Q: What does r2SCAN+rVV10 give for Sc substituting for Ti in D019 Ti3In (P63/mmc) (1 in 18)?
A: The DOS near EF (about ±0.4 eV) is 1.158 states/eV per atom.

Q: What does hybrid DFT (HSE06) give for AlTa₄Si (I422)?
A: The DOS near EF (about ±0.2 eV) is 0.463 states/eV per atom.